ωB97X-D3(BJ) predicts that gaseous W(PF3)2⁻ (doublet, anion of: bis(trifluorophosphine)tungsten) has a W-P distance (center to ligand) of 2.163 Å and a P-W-P angle of 83 degrees.